First-principles data

r2SCAN ΔSCF on r2SCAN+rVV10 geometries run on bare Mo(110) surface, surface Mo atom (bonded to 10 Mo, and to 2 Si of the adsorbate; level with the adsorbate-free surface's top heavy atom) beside reacted Si2Cl6 (split into 2 × ClSi (on Mo) and 4 × Cl (on Mo)), coverage = 0.89/nm2 (remark: its lab check passed, but had no case like this; other products may be lower) finished: molybdenum 3d5/2 electron binding energy below the Fermi level after calibration against a single experimental peak = 227.61 eV, Mo 3d5/2 binding energy shift relative to the substrate peak = -0.28 eV, Mo 3d5/2 CLS in the initial-state approximation, relative to the substrate peak = -0.33 eV, final-state component of the Mo 3d5/2 CLS (referenced to the substrate line) = 0.05 eV